Computed values

Within PBEsol, antipolar o-Hf0.5Zr0.5O2 (Pbca) containing 12.5% Al and 6.25% Ge on a cation basis plus compensating V_O on 3.12% of the O sublattice (zero stress, one Hf13Zr13Al4Ge2O62 special quasirandom structure (SQS)) (remark: not checked against measurements) is found to have a shortest pseudocubic lattice parameter of 4.976 Å, an intermediate pseudocubic lattice constant of 5.030 Å and a length of the longest pseudocubic cell edge of 5.149 Å.
Within LDA, monoclinic P21/c Hf0.5Zr0.5O2 with 12.5% cation-site Al doping and 3.12% of O sites vacant for charge compensation (zero stress, one Hf14Zr14Al4O62 special quasirandom structure (SQS)) (remark: not checked against measurements) is found to have a shortest pseudocubic lattice parameter of 5.005 Å, an intermediate pseudocubic lattice constant of 5.125 Å and a length of the longest pseudocubic cell edge of 5.188 Å.
m-phase HfO2 (P21/c), Sc dopant at 6.25% of cation sites, O vacancies at 1.56% (charge-compensating) and 3.12% (uncompensated) of O sites (zero stress, one Hf30Sc2O61 special quasirandom structure (SQS)) was studied in HSE06 (remark: not checked against measurements), where its shortest pseudocubic lattice parameter equals 5.126 Å, its intermediate pseudocubic lattice constant equals 5.165 Å and its length of the longest pseudocubic cell edge equals 5.284 Å.
t-phase Hf0.5Zr0.5O2 (P42/nmc) with 3.12% Be (cation-site basis) and 1.56% compensating O vacancies (O-site basis) (zero stress, one Zr16Hf15BeO63 special quasirandom structure (SQS)) was studied in r2SCAN+rVV10 (remark: not checked against measurements), where its shortest pseudocubic lattice parameter equals 5.066 Å, its intermediate pseudocubic lattice constant equals 5.068 Å and its length of the longest pseudocubic cell edge equals 5.187 Å.